Computed values

| Compound | System | Theory | Remark | Segregation energy from the same sort of site in bulk TiSi2 (negative if bound) (most stable site) [eV] |
|---|---|---|---|---|
| Mg replacing Ti at the (113) twin boundary of C54-type TiSi2 | 1.4 solute atoms per nm², with a the shortest axis and c the longest | RPBE | not checked against measurements | -1.24 |